First-principles data

Pb4SnSSe4 (R3m) was studied in r2SCAN (remark: doubtful), where its electron effective mass m* equals 0.14 m_e. Within PBEsol, a (110)-oriented surface of Nb4VMn5 (P4/mmm) (6.3 Å film) (remark: doubtful) is found to have an E_surf of 2.90 J m⁻². Cl substituting for O (3-fold site) in Sr2Ta2O7 (C2/m) (1 in 21) was studied in SCAN+rVV10 (remark: doubtful: differences from other cells or methods may come from unequal k-meshes, smearings or other settings), where its max. atomic spin moment ms equals 0.480 μB. Substitutional Co on the Al site (Co_Al) in B8 aluminum arsenide (1 in 18) was studied in PBEsol+DMFT, where its largest long-lived d-shell local moment in the paramagnetic state equals 0.208 μB and its largest instantaneous d-electron local moment equals 1.390 μB. Within MS1, a (100)-oriented surface of BaMg2AuZn (I4mm) (4.5 Å film) (remark: doubtful: it includes the strain energy of another functional's geometry) is found to have an E_surf of 0.67 J m⁻². Within SevenNet-l3i5 (machine-learned potential), NiCu3Al (R3m) is found to have a volume per atom of 12.4 Å3/atom. Within LDA, a (110) film of HfPd2Sn (about 9 Å thick) is found to have an E_vac − EF of 4.48 eV. A neutral Se vacancy defect (Vac_Se) in BaSeS (Cmcm) (30-atom cell, from the pure elements) was studied in rev-vdW-DF2 (remark: doubtful: it includes the strain energy of another functional's geometry), where its defect formation enthalpy ΔHf equals 0.27 eV. Within r2SCAN+D3(BJ)-ATM, a (11-20)-oriented surface of In5NP4 (R3m) (6.1 Å film) is found to have a CBM depth below vacuum of 4.31 eV. Within r2SCAN, a (11-20)-oriented surface of IrRh2Pt (R-3m) (6.8 Å film) is found to have an E_surf of 2.58 J m⁻². La2Pd3NiGa2 (P3m1) was studied in PBEsol, where its DOS within ~0.4 eV of EF equals 0.587 states/eV per atom. Within BLYP, neutral interstitial O (O_i) in VNi14Ge (P4/mmm) (32-atom cell) is found to have a DOS within ~0.4 eV of EF of 1.339 states/eV per atom, a DOS spin polarization near EF of -33.09 %, a total magnetization of the cell of 7.606 μB and a max. atomic spin moment ms of 0.501 μB. Within r2SCAN, a (11-20)-oriented surface of InGa4PSb4 (R3m) (8.6 Å film) is found to have a valence band maximum below the vacuum level of 4.88 eV. A neutral Sc vacancy (site 3 of 4) in Y3Sc4InN8 (R3m) (48-atom cell) was studied in r2SCAN, where its average outward relaxation of the first-neighbor shell around the defect equals 0.175 Å and its maximum atomic displacement in the host lattice equals 0.187 Å. A neutral Ir antisite on the vanadium site (Ir_V) in TaVMn2Ir2Al2 (P-4m2) (32-atom cell) was studied in MS-PBEl, where its DOS within ~0.4 eV of EF equals 0.234 states/eV per atom. Within SCAN, Ta substituting for Hf (6-fold site) in Hf3Ge2 (P4/mbm) (16.7% Ta) is found to have a DOS within ~0.4 eV of EF of 0.558 states/eV per atom.